Computed values

crystal  space group  method  result
AuPd$_2$Mg$_3$  #123  r2SCAN  wavelength of the dip in R(λ) 520 nm; reflectance at the dip 63 %
AuCu$_6$Pd$_5$  #65  r2SCAN  intraband plasma frequency 5.84 eV; root-mean-square Fermi velocity 8.83 ×10⁵ m/s; ρ·λ 13.0 ×10⁻¹⁶ Ω m²; min. plasma freq. 5.74 eV; highest plasma frequency ω$_p$ in any direction 5.93 eV; figure of merit ρλ along the optimal transport axis 12.8 ×10⁻¹⁶ Ω m²